Computed values

Task: estimate the r2SCAN+rVV10 result for the reaction O-H* + Hf(OtBu)4 → O-Hf(OtBu)3* + tBuOH (first ligand exchange) on monoclinic HfO2(-111) ALD starting surface with 2.3 terminal hydroxyls and 2.3 bridging hydroxyls (OH) per nm² (1.31 nm² surface cell).
Answer: new Hf-O bond length in the product 2.08 Å